Crystal  Functional  Remark  Result
AlHF2* → AlF2* + H* on Pt(111)  harmonic transition-state theory on r2SCAN+rVV10//rev-vdW-DF2  the same calculation in rev-vdW-DF2 missed its lab check on barriers; the saddle is mainly another motion than the bond's breaking  log10 of the forward rate constant in s⁻¹ at 200 °C 12.5; log10 of the forward rate constant in s⁻¹ at 300 °C 12.6; log10 of the forward rate constant in s⁻¹ at 400 °C 12.6; common logarithm of the rate constant of the back reaction in s⁻¹ per site, at 300 °C and unit coverages -3.1; log10 of the reactive uptake coefficient per gas-surface collision at T = 300 °C 0.0
PH* + * → H* + P* on Al-terminated NiAl(100), with * a surface site  harmonic transition-state theory on RPBE//rev-vdW-DF2  -  log10 of the forward rate constant in s⁻¹ at 200 °C 5.4; log10 of the forward rate constant in s⁻¹ at 300 °C 6.7; log10 of the forward rate constant in s⁻¹ at 400 °C 7.6; common logarithm of the rate constant of the back reaction in s⁻¹ per site, at 300 °C and unit coverages 1.1